Crystal & Space group & System & Functional & DOS near E_F (about ±0.2 eV) [states/eV per atom] \\
\hline
Ti2TaSi6 & C222 & - & WC & 0.301 \\
ordered LiIn0.75Ga0.25 & P4/mmm & in the unit cell of Mg4In3Ga & DFT (PBEsol) & 0.355 \\